Relaxed structures from a DFT study of randomly placed Ca atoms on Si sites in CaSi (Cmcm); 6.2 per 100 lattice sites, or 12% of the Si sites

They can include metastable forms, forms that only their symmetry keeps from distorting, and reference structures, such as a clean host or a free molecule. Many lattices were held, and may come from another functional. Learned potentials proposed many of the starting structures, and made any amorphous part.

A periodic cell (108 Ca and 84 Si atoms), relaxed in PBEsol with the lattice free:
192
Lattice="-4.4266 -10.957 -12.054 -4.3907 -11.0411 12.1167 -15.5909 5.5706 -0.0439" pbc="T T T"
Ca -9.024 -9.374 -11.094
Si -17.866 -5.981 -11.051
Ca -15.662 -6.885 -9.134
Si -17.872 -4.583 -9.065
Si -6.759 -10.217 -9.004
Ca -11.16 -6.962 -9.012
Ca -20.259 -6.803 -8.986
Ca -9.109 -12.072 -8.934
Si -11.297 -10.098 -8.844
Ca -15.149 -11.556 -7.546
Ca -10.982 -3.801 -7.393
Si -4.429 -6.268 -7.159
Si -13.422 -6.171 -7.217
Ca -15.695 -3.857 -7.211
Ca -17.844 -9.247 -7.066
Si -8.865 -6.215 -7.118
Si -17.886 -6.147 -7.125
Si -6.792 -11.699 -7.002
Ca -4.474 -9.457 -7.027
Ca -8.946 -9.346 -6.963
Si -11.315 -11.512 -6.815
Ca -13.224 -9.082 -6.826
Ca -6.498 -14.823 -6.376
Ca -13.19 -1.141 -5.648
Ca -17.78 -1.531 -5.289
Si -4.414 -4.808 -5.226
Si -9.015 -4.689 -5.168
Ca -15.58 -6.991 -5.06
Ca -6.663 -7.027 -5.116
Si -17.69 -4.698 -5.078
Ca -8.971 -12.47 -5.02
Ca -17.663 -12.028 -5.007
Si -6.672 -10.261 -5.045
Si -15.449 -10.073 -5.009
Ca -11.032 -6.957 -4.987
Ca -19.993 -6.875 -5.044
Ca -13.297 -4.361 -5.044
Si -19.929 -10.119 -4.857
Si -11.072 -10.091 -4.887
Si -8.838 -15.778 -4.785
Ca -13.342 -12.538 -4.835
Ca -6.514 -3.861 -3.419
Si -4.328 -6.29 -3.212
Si -8.788 -6.119 -3.164
Ca -14.846 -0.987 -3.23
Si -11.566 -0.625 -3.233
Si -6.684 -11.762 -3.086
Ca -4.382 -9.489 -3.057
Si -17.799 -6.21 -3.078
Ca -2.069 -4.356 -3.15
Si -19.979 -11.672 -2.977
Si -15.495 -11.554 -2.979
Si -11.115 -11.595 -3.003
Ca -8.81 -9.434 -3.021
Ca -17.65 -9.344 -2.96
Si -13.26 -17.304 -2.917
Si -8.819 -17.274 -2.86
Ca -11.11 -15.054 -2.937
Ca -20.081 -14.823 -2.852
Ca -13.328 -9.353 -2.928
Si -13.238 -6.256 -2.873
Ca -11.034 -3.898 -2.922
Ca -6.639 -14.97 -2.833
Ca -15.581 -4.279 -2.801
Ca -15.334 -14.858 -2.688
Ca -9.29 -1.153 -1.471
Ca -17.559 -1.73 -1.37
Ca -9.022 -12.592 -1.254
Ca -6.578 -7.177 -1.268
Ca -19.921 -7.035 -1.251
Si -4.543 -4.78 -1.286
Ca -17.793 -12.515 -1.236
Si -6.597 -10.269 -1.17
Si -6.83 0.871 -1.249
Ca -13.161 -12.463 -1.066
Ca -15.604 -18.044 -1.005
Si -17.721 -15.681 -0.977
Si -22.235 -15.57 -0.95
Ca -22.195 -12.484 -0.99
Si -19.971 -10.199 -1.019
Si -11.016 -10.196 -0.964
Si -15.51 -10.135 -1.02
Ca -10.953 -7.012 -0.97
Si -17.788 -4.792 -0.974
Ca -15.42 4.102 -0.961
Ca -11.066 -18.039 -0.906
Si -13.234 -15.838 -0.93
Si -8.872 -15.812 -0.931
Ca -15.506 -7.036 -0.938
Si -13.167 -4.841 -0.876
Ca -8.397 -4.383 -0.859
Si -15.264 0.696 -0.919
Ca -4.907 -1.717 -0.8
Ca -13.19 -1.886 -0.623
Ca -11.822 0.905 -0.601
Ca -2.078 -3.718 0.417
Ca -3.852 -6.498 0.915
Ca -7.473 -0.805 0.912
Si -13.276 -17.304 1.044
Si -17.811 -17.105 1.041
Ca -6.598 -15.366 1.019
Ca -15.474 -15.263 1.029
Ca -11.039 -14.958 1.025
Ca -19.947 -14.854 1.027
Ca -6.773 -12.148 0.968
Si -19.813 -11.684 0.956
Si -10.938 -11.728 1.004
Ca -4.491 -9.774 1.03
Ca -8.762 -9.455 1.038
Ca -13.226 -9.383 1.004
Ca -17.802 -9.31 0.979
Si -17.874 -6.251 1.026
Ca -15.594 -3.981 1.011
Si -2.426 -0.701 0.953
Ca -8.924 -20.445 1.108
Si -8.87 -17.271 1.061
Si -13.278 -6.265 1.052
Si -15.912 -0.665 1.077
Ca -15.616 -11.915 1.151
Si -8.65 -6.45 1.16
Ca -6.311 -4.35 1.344
Ca -10.973 -3.997 1.283
Ca -9.05 1.849 1.258
Si -10.605 -0.956 1.41
Ca -14.086 2.018 1.369
Si -11.643 1.063 2.438
Si -19.988 -10.186 2.911
Ca -13.564 -1.391 2.922
Ca -11.078 -18.086 3.027
Si -13.225 -15.838 3
Si -8.862 -15.798 3.035
Si -17.758 -15.678 3.027
Ca -22.188 -12.496 2.972
Si -11.024 -10.239 3.007
Ca -11.018 -7.116 3.043
Ca -15.511 -6.927 3.035
Si -13.259 -4.785 2.984
Si -17.778 -4.718 3.008
Ca -13.053 -12.583 3.086
Si -6.607 -10.318 3.134
Si -15.488 -9.892 3.062
Si -8.674 -5.073 3.149
Ca -17.914 -12.586 3.158
Ca -19.908 -7.013 3.206
Si -16.093 0.915 3.173
Ca -9.006 -12.595 3.25
Ca -6.57 -7.233 3.341
Ca -3.662 -4.175 3.317
Ca -8.292 -2.191 3.3
Ca -17.623 -1.682 3.439
Si -15.427 -11.594 4.728
Si -20.017 -11.627 4.88
Ca -17.727 -9.322 4.894
Ca -10.892 -4.21 4.858
Ca -15.545 -3.948 4.887
Ca -11.086 -15.072 5.012
Ca -6.625 -14.969 4.954
Si -11.124 -11.644 5.044
Ca -13.296 -9.394 4.973
Si -13.269 -6.243 4.953
Si -6.663 -11.767 5.07
Ca -8.797 -9.514 5.086
Ca -4.432 -9.518 5.122
Si -17.752 -6.146 5.064
Si -15.489 -0.562 5.115
Si -8.804 -6.404 5.239
Si -4.343 -6.24 5.25
Ca -6.632 -4.176 5.33
Si -19.982 -10.128 6.779
Ca -8.972 -12.542 6.852
Si -15.547 -10.171 6.937
Ca -19.968 -6.946 6.901
Ca -13.451 -12.479 6.983
Si -11.136 -10.211 6.99
Ca -15.526 -6.953 7.03
Si -17.647 -4.627 7.024
Si -6.645 -10.338 7.072
Ca -11.099 -7.094 7.104
Ca -13.152 -4.355 7.089
Ca -17.735 -1.495 7.115
Ca -6.578 -7.134 7.171
Si -8.982 -4.849 7.177
Ca -17.858 -9.129 8.744
Si -11.099 -11.71 8.945
Ca -13.38 -9.328 8.916
Si -17.853 -6.091 9.022
Ca -4.439 -9.471 9.119
Ca -8.926 -9.426 9.075
Si -13.349 -6.241 9.167
Ca -6.855 -12.087 9.339
Ca -15.598 -6.736 11.076
Si -6.685 -10.079 11.289

A periodic cell (108 Ca and 84 Si atoms), relaxed in PBEsol with the lattice free:
192
Lattice="0.0799 0.0024 15.9596 15.8556 -5.4414 0.0806 6.8239 16.411 0.0377" pbc="T T T"
Ca 6.914 -0.427 0.111
Ca 6.524 9.907 0.76
Ca 4.388 1.643 0.901
Si 9.065 15.624 0.884
Ca 15.826 -4.057 1.003
Ca 17.946 4.47 1.031
Si 11.316 10.36 0.997
Ca 9.037 12.489 0.967
Ca 9.417 1.658 1.124
Si 4.596 4.694 1.144
Ca 20.265 7.024 1.09
Si 20.417 10.128 1.13
Ca 13.7 12.403 1.1
Ca 18.285 1.226 1.241
Si 9.26 4.757 1.201
Ca 6.928 6.709 1.186
Si 15.943 10.135 1.216
Si 16.019 -0.878 1.345
Si 11.594 -0.602 1.33
Si 13.8 4.823 1.299
Ca 15.892 7.133 1.279
Ca 18.335 12.323 1.27
Ca 13.659 1.71 1.579
Ca 11.134 7.258 1.592
Si 6.851 0.71 2.934
Si 11.397 11.735 3.05
Ca 6.735 14.698 3.022
Ca 9.194 -1.443 3.061
Ca 6.864 3.882 3.09
Si 4.612 6.229 3.145
Ca 13.625 9.46 3.064
Si 6.693 11.606 3.063
Si 20.577 11.622 3.148
Si 16.023 11.71 3.102
Ca 11.464 14.802 3.123
Ca 13.736 -1.52 3.215
Si 15.975 0.744 3.205
Ca 2.37 4.121 3.196
Ca 11.449 4.052 3.203
Si 9.073 6.163 3.241
Si 13.593 6.327 3.209
Ca 18.207 9.394 3.196
Ca 9.063 9.469 3.162
Ca 2.18 0.723 3.314
Si 11.45 0.839 3.265
Si 18.094 6.275 3.264
Ca 4.479 9.344 3.34
Ca 15.77 3.975 3.391
Ca 8.836 12.378 4.822
Si 11.353 10.086 4.895
Ca 13.82 12.534 4.902
Si 6.924 -0.653 5.002
Ca 9.101 1.554 5.036
Si 11.409 -0.73 5.09
Ca 18.186 1.58 5.139
Ca 4.838 1.662 5.085
Si 4.618 4.747 5.11
Si 9.09 4.685 5.107
Ca 6.82 6.988 5.053
Ca 20.392 6.999 5.146
Ca 15.899 7.059 5.15
Si 6.739 10.168 5.07
Si 15.929 10.217 5.089
Si 20.412 10.167 5.14
Ca 18.215 12.453 5.104
Si 15.932 -0.676 5.195
Ca 13.667 1.563 5.173
Si 13.613 4.824 5.172
Si 18.1 4.781 5.187
Ca 11.339 7.025 5.155
Ca 15.607 -3.782 5.288
Si 9.242 15.174 5.306
Si 2.248 0.751 6.743
Ca 2.343 3.912 6.928
Ca 11.189 12.089 6.901
Ca 9.112 -1.457 6.967
Ca 13.63 -1.469 7.016
Ca 4.686 -1.127 7.021
Si 11.387 0.737 7.012
Si 6.943 0.861 7.004
Ca 6.827 3.977 7.041
Ca 11.362 3.953 7.021
Si 9.048 6.18 6.995
Si 4.564 6.253 7.037
Ca 4.534 9.413 7.046
Ca 8.978 9.351 6.981
Ca 13.668 9.438 7.006
Si 15.913 11.704 7.043
Ca 6.796 14.861 6.962
Si 15.945 0.854 7.053
Ca 15.896 4.006 7.1
Si 18.149 6.229 7.149
Si 13.63 6.292 7.07
Ca 18.137 9.437 7.09
Si 6.828 11.631 7.052
Si 20.356 11.668 7.124
Si 2.198 -0.628 8.813
Ca 15.848 -3.979 8.917
Si 11.395 -0.782 8.915
Si 15.989 -0.663 8.893
Ca 4.493 1.633 8.91
Si 9.071 4.699 8.931
Si 13.641 4.789 8.945
Si 6.868 -0.578 8.951
Ca 13.668 1.525 8.956
Ca 9.158 1.555 9.031
Si 4.528 4.73 8.972
Ca 11.288 6.9 8.966
Ca 6.787 6.963 8.995
Ca 15.878 7.037 9.037
Si 6.764 10.165 9.005
Ca 13.959 12.722 9.033
Ca 18.181 1.527 9.092
Si 18.117 4.751 9.066
Ca 20.422 6.999 9.069
Si 15.889 10.235 9.063
Si 20.404 10.166 9.053
Ca 18.132 12.474 9.056
Ca 8.698 12.71 9.113
Ca 11.237 10.458 9.855
Ca 13.893 -1.662 10.49
Ca 4.379 -1.277 10.626
Ca 11.469 3.879 10.657
Si 11.448 0.709 10.822
Si 2.104 0.768 10.814
Ca 6.76 3.934 10.804
Ca 9.123 -1.474 10.864
Si 6.767 0.771 10.927
Ca 2.208 3.966 10.922
Si 9.009 6.129 10.875
Si 18.155 6.249 10.949
Si 13.616 6.257 10.924
Si 15.866 0.748 10.977
Ca 15.818 3.991 10.991
Ca 4.513 9.394 10.961
Ca 18.178 9.412 10.996
Si 6.709 11.573 11.007
Si 20.395 11.701 11
Ca 6.73 14.902 10.954
Si 4.575 6.124 11.059
Ca 8.655 9.176 11.148
Si 15.902 11.709 11.064
Ca 13.909 9.312 11.244
Ca 12.178 12.579 12.184
Ca 11.198 7.078 12.567
Ca 13.55 1.782 12.69
Si 6.564 -0.875 12.782
Si 15.627 -0.832 12.845
Ca 4.086 1.449 12.755
Si 13.36 4.785 12.835
Ca 15.966 7.112 12.838
Si 11.315 9.978 12.837
Si 8.947 15.655 12.79
Ca 12.336 -1.102 12.934
Ca 18.154 1.471 12.909
Si 18.007 4.798 12.919
Ca 8.9 12.368 12.91
Ca 15.776 -3.906 12.962
Si 4.747 4.47 13.046
Ca 20.352 6.995 13.027
Si 20.45 10.206 13.028
Ca 9.401 4.336 13.134
Ca 6.826 6.899 13.09
Si 6.7 10.146 13.095
Si 16.031 10.189 13.072
Ca 18.224 12.158 13.057
Ca 9.742 0.829 13.2
Ca 6.823 1.863 13.526
Ca 14.79 13.063 13.452
Ca 4.297 9.153 14.542
Ca 11.025 14.773 14.694
Si 2.192 0.68 14.844
Ca 15.617 4.364 14.779
Si 18.028 6.328 14.846
Si 6.779 11.907 14.805
Ca 9.377 9.314 14.901
Ca 13.717 9.88 14.929
Si 11.43 11.71 14.863
Ca 6.848 14.875 14.899
Ca 2.344 3.836 14.99
Si 4.59 6.077 14.964
Ca 15.647 0.963 15.117
Ca 13.092 6.668 15.074
Ca 18.27 9.348 15.072
Si 20.468 11.647 15.08
Si 12.067 0.723 15.27
Si 9.523 6.295 15.26
Si 16.216 11.55 15.264
Ca 10.039 -1.841 15.367
Ca 11.753 3.751 15.377
Ca 6.969 4.147 15.436
Ca 13.902 -1.742 15.537

A periodic cell (108 Ca and 84 Si atoms), relaxed in PBEsol with the lattice free:
192
Lattice="0.0346 10.9763 -11.9794 -0.0129 -10.9853 -11.9878 -18.075 -0.0409 0.0168" pbc="T T T"
Si -15.772 -0.756 -22.875
Ca -11.013 -0.911 -22.777
Si -2.258 -0.852 -22.728
Ca 0.005 -1.53 -20.858
Ca -13.719 -1.572 -20.82
Ca -4.386 -1.579 -20.784
Si -15.836 0.69 -20.841
Si -2.168 0.675 -20.838
Si -6.659 0.788 -20.806
Si -11.301 0.983 -20.741
Ca -8.844 -1.311 -20.591
Ca -11.38 -3.833 -19.05
Ca -2.238 -4.014 -18.963
Ca -6.684 -3.864 -19.017
Si -11.326 -0.716 -19.005
Ca -15.874 -4.023 -18.881
Si -15.847 -0.796 -18.889
Si -2.177 -0.779 -18.856
Si -6.637 -0.685 -18.855
Ca -13.592 1.489 -18.932
Ca -4.433 1.505 -18.893
Ca 0.015 1.461 -18.93
Ca -8.943 1.611 -18.93
Si -0.053 6.008 -17.175
Ca -9.088 -1.607 -17.083
Ca -15.92 3.757 -17.112
Ca -2.239 3.865 -17.055
Si -9.031 -4.799 -16.976
Si -4.464 -4.691 -17.038
Si 0.001 -4.737 -16.968
Ca -4.399 -1.565 -17.006
Si -11.298 0.661 -16.979
Ca -11.444 3.733 -16.98
Ca -6.624 3.851 -17.047
Si -4.46 6.145 -17.02
Si -13.597 -4.737 -16.949
Ca 0.013 -1.573 -16.915
Ca -13.504 -1.546 -16.94
Si -15.837 0.618 -16.924
Si -6.587 0.731 -16.936
Si -2.164 0.675 -16.909
Ca -13.539 6.391 -16.93
Ca -9.176 6.148 -16.528
Ca -8.87 1.449 -15.351
Ca -16.28 6.621 -15.176
Si -4.463 -6.143 -15.061
Si -4.386 4.628 -15.051
Ca -2.117 6.874 -15.078
Si -18.052 -6.236 -14.982
Si -13.564 -6.181 -14.966
Si -9.047 -6.209 -14.96
Ca -6.791 -4.225 -15.015
Ca -15.804 -3.997 -14.963
Ca -11.236 -3.956 -15.011
Ca -2.249 -3.942 -15.016
Si -11.194 -0.783 -15.028
Ca -13.639 1.443 -15.037
Ca -4.368 1.562 -15.005
Si -13.972 4.474 -14.99
Si -0.111 4.538 -14.999
Si -15.799 -0.859 -14.948
Si -2.28 -0.783 -14.937
Ca -18.044 1.404 -14.932
Ca -6.453 6.886 -14.782
Ca -11.503 7.528 -14.742
Si -9.253 4.067 -14.574
Ca -6.709 -0.844 -14.51
Si -9.104 6.149 -13.441
Ca -6.56 3.862 -13.189
Ca -11.827 4.319 -13.163
Ca -9.243 9.032 -13.204
Si -11.255 -9.993 -13.018
Si -5.661 -9.669 -13.042
Ca -15.843 -7.035 -12.96
Ca -11.303 -6.955 -12.993
Ca -6.684 -6.964 -12.981
Ca -2.264 -6.762 -13.011
Si -18.052 -4.763 -12.99
Si -9.041 -4.784 -12.95
Si -13.56 -4.735 -12.999
Si -4.508 -4.731 -12.979
Ca -18.056 -1.609 -12.966
Ca -13.451 -1.539 -12.957
Si -15.76 0.602 -12.963
Si -2.226 0.699 -12.965
Ca -2.19 3.844 -12.959
Si -4.284 6.039 -12.991
Ca -14.192 6.662 -13.036
Ca -4.005 9.019 -12.957
Ca -10.707 1.223 -12.898
Ca -15.93 3.725 -12.871
Si -17.954 6.066 -12.865
Ca -13.433 9.92 -12.9
Si -15.939 -10.154 -12.776
Ca -4.193 -1.75 -12.765
Ca -9.273 -1.723 -12.696
Ca -0.096 9.316 -12.681
Si -7.334 1.11 -12.592
Ca -6.697 10.322 -11.3
Ca -9.049 4.469 -11.163
Si -6.755 -0.821 -11.105
Ca -4.556 1.386 -11.079
Ca -6.648 6.833 -11.088
Si -18.076 -6.254 -11.015
Si -13.576 -6.203 -11.049
Si -9.018 -6.213 -11.007
Ca -15.814 -4.015 -11.006
Ca -6.766 -3.964 -11.041
Ca -2.208 -3.986 -10.962
Si -15.814 -0.831 -10.98
Si -2.157 -0.758 -10.97
Ca -18.049 1.426 -10.98
Si -4.464 4.637 -10.994
Ca -13.604 -9.339 -10.858
Ca -9.024 -9.224 -10.888
Si -4.492 -6.175 -10.945
Ca -11.328 -4.047 -10.941
Ca -13.646 1.459 -10.918
Si -0.058 4.635 -10.895
Ca -2.186 6.883 -10.866
Ca -18.061 -9.466 -10.792
Si -11.339 -0.84 -10.797
Si -13.809 4.816 -10.84
Ca -11.51 6.806 -10.839
Ca -16.077 7.029 -10.63
Ca -4.464 -9.218 -10.491
Ca -8.997 1.313 -10.305
Si -9.075 6.93 -9.327
Ca -15.844 -7.065 -9.059
Ca -2.243 -7.01 -9.059
Si -15.851 0.681 -9.055
Si -2.234 0.724 -9.051
Ca -11.799 3.698 -9.078
Ca -6.765 -6.974 -8.978
Si -13.593 -4.799 -9.036
Si -8.988 -4.777 -9.038
Si -0.034 -4.775 -9.038
Si -4.492 -4.704 -9.003
Ca -18.037 -1.586 -9.033
Ca -4.459 -1.589 -9.019
Si -6.658 0.45 -8.961
Ca -6.306 3.582 -9.02
Si -4.419 6.155 -8.976
Ca -11.308 -6.982 -8.931
Ca -9.011 -1.664 -8.928
Ca -13.6 -1.598 -8.947
Si -11.452 0.657 -8.91
Ca -15.863 3.896 -8.893
Ca -2.266 3.895 -8.938
Si -0.052 6.122 -8.886
Si -13.726 6.22 -8.853
Ca -9.056 4.805 -7.524
Ca -11.241 -3.929 -7.251
Si -13.685 -6.34 -7.169
Ca -15.964 -4.046 -7.166
Si -0.07 -6.377 -7.147
Si -4.472 -6.272 -7.069
Si -8.972 -6.224 -7.055
Ca -2.263 -4.06 -7.074
Si -15.8 -0.752 -7.057
Si -2.206 -0.765 -7.144
Ca -6.709 -4.004 -7.017
Si -6.71 -0.881 -6.95
Si -11.303 -0.726 -6.972
Ca -9.012 1.342 -7.032
Ca -4.435 1.403 -7.035
Ca -18.054 1.457 -7.016
Ca -13.623 1.541 -6.992
Si -4.518 4.704 -6.935
Si 0.002 4.703 -6.91
Si -13.53 4.769 -6.89
Ca -0.056 -1.698 -5.377
Si -6.76 0.855 -5.237
Ca -4.271 -1.666 -5.147
Ca -13.462 -1.215 -5.07
Si -2.157 0.633 -5.062
Si -15.814 0.784 -5.131
Si -11.288 0.886 -5.069
Ca -9.142 -1.335 -5.043
Ca -15.799 3.962 -4.973
Ca -6.747 4.01 -4.991
Ca -2.185 3.994 -4.968
Ca -11.339 4.016 -4.91
Ca -4.469 1.869 -3.586
Si -1.919 -0.997 -3.218
Ca -18.017 1.583 -3.144
Ca -15.957 -1.082 -2.95
Si -11.307 -0.441 -2.997
Ca -13.565 1.691 -3.017
Ca -9.043 1.694 -3.039
Ca -6.561 -0.662 -2.83
Ca -2.68 0.851 -1.1
